| Crystal | Symmetry | Functional | Result |
|---|---|---|---|
| V4Cr3Rh | P4/mmm, tetragonal | r2SCAN with spin–orbit coupling | magnetic anisotropy constant -0.11 MJ/m³; magnetic anisotropy energy -0.0097 meV per magnetic atom; spin magnetisation 0.07 T |
| Ta3Fe5B2 | P4/mbm, tetragonal | DFT-r2SCAN | resistivity times mean free path along worst axis 68.6 ×10⁻¹⁶ Ω m²; spin polarisation of current 18 % |
| LaRhAs | I41md | DFT-r2SCAN | plasma frequency 3.04 eV; rms Fermi velocity 4.00 ×10⁵ m/s; resistivity times mean free path 22.2 ×10⁻¹⁶ Ω m²; lowest plasma frequency 2.42 eV; highest plasma frequency 3.31 eV; resistivity times mean free path along best axis 19.0 ×10⁻¹⁶ Ω m² |
| MnRuGe | P-62m, hexagonal | DFT-r2SCAN | log moment slope with log volume 0.32; hydrostatic bulk modulus 168 GPa |
| CaCr2O2(PO4)2 | Fddd, orthorhombic | r2SCAN+U | magnetisation 0.29 T; spin polarisation at Fermi level 100 % |
| Sc2Co3Si | P63/mmc, hexagonal | DFT-r2SCAN | electrons per atom (filled shells, Sc 3d) 2.0; band centre from the Fermi level (filled shells, Sc 3d) -2.28 eV; electrons per atom (filled shells, Co 3d) 7.8; band centre from the Fermi level (filled shells, Co 3d) -2.56 eV; electrons per atom (filled shells, Si 3p) 3.4; band centre from the Fermi level (filled shells, Si 3p) -3.72 eV |
| Ba2RhIr3Sn4 | P-4m2, tetragonal | DFT-r2SCAN | elastic constant (C11) 135 GPa; elastic constant (C12) 77.2 GPa; elastic constant (C13) 90.5 GPa; elastic constant (C33) 129 GPa; elastic constant (C44) 37.9 GPa; elastic constant (C66) 23.4 GPa |
| La4MgZn2Al | R-3m, rhombohedral | DFT-r2SCAN | absorption of a small sphere in water (400 to 700 nm) 17 μm²/μm³; absorption of a small sphere in water (700 to 1350 nm) 4.5 μm²/μm³ |
| Rb2BaIrO5 | Immm, orthorhombic | DFT-r2SCAN | energy above hull 4 meV/atom; cohesive energy 4.42 eV/atom; density 6.30 g/cm³; formation energy with spin-orbit coupling -1.671 eV/atom |
| Ba3Ti4Ta4O21 | C2/c, monoclinic | DFT-r2SCAN | distance to the next valence band 0.00 eV |
| K2HfS3 | Cmcm, orthorhombic | r2SCAN+rVV10 | electron density of states mass 1.1 m_e; effective density of conduction states at 300 K 3.1e+19 per cm³; distance to the next conduction band 1.09 eV; hole mass 0.88 m_e; hole density of states mass 1.6 m_e; effective density of valence states at 300 K 5.1e+19 per cm³ |
| Ti5FeSb3 | P63/mcm, hexagonal | r2SCAN with spin–orbit coupling | magnetic anisotropy constant 0.21 MJ/m³; magnetic anisotropy energy 0.21 meV per magnetic atom; spin magnetisation 0.10 T |
| Er6Co30P19 | P-6, hexagonal | DFT-r2SCAN | nearest neighbours (Co–P) 2.10 Å; nearest neighbours (Er–P) 2.77 Å |
| YTe2 | Immm, orthorhombic | r2SCAN+rVV10 | energy of formation -1.40 eV/atom |
| α-Cs3Sb2Cl9 | P-3m1, trigonal | r2SCAN+rVV10 | distance to the next valence band 1.95 eV |
| Ti11Zn9Ga4 | Cmmm, orthorhombic | DFT-r2SCAN | nearest neighbours (Zn–Ga) 2.55 Å; nearest neighbours (Ti–Ti) 2.73 Å; nearest neighbours (Ti–Ga) 2.77 Å; nearest neighbours (Ti–Zn) 2.77 Å |